Computed values

DFT (PBEsol) run on Zr-Al compound Zr4Al3 (P6/mmm, No. 191), vacancy–O defect pair (Vac_Al–O_i) (remark: not checked against measurements; a lower pair with a displaced host atom isn't counted) finished: formation energy above that of the most favorable O site, at the Zr-rich extreme where the formation energy of a native defect falls to zero = 0.60 eV, formation energy above that of the most favorable O site, at the Al-rich extreme where the formation energy of a native defect falls to zero = 2.18 eV, defect formation energy relative to the lowest-energy O site, with chemical potentials halfway between their extremes = 1.39 eV
r2SCAN meta-GGA run on Cu-Al compound Cu2Al3 (P-3m1, No. 164), oxygen displaced off-center from the copper lattice site (remark: not checked against measurements; a lower pair with a displaced host atom isn't counted) finished: formation energy above that of the most favorable O site, at the Cu-rich extreme where the formation energy of a native defect falls to zero = 0.16 eV
r2SCAN meta-GGA run on HfSi2 (hafnium silicide) (Cmcm, No. 63), vacancy–O defect pair (Vac_Hf–O_i) (remark: not checked against measurements) finished: formation energy above that of the most favorable O site, at the Hf-rich extreme where the formation energy of a native defect falls to zero = 2.20 eV, formation energy above that of the most favorable O site, at the Si-rich extreme where the formation energy of a native defect falls to zero = 0.00 eV, defect formation energy relative to the lowest-energy O site, with chemical potentials halfway between their extremes = 0.81 eV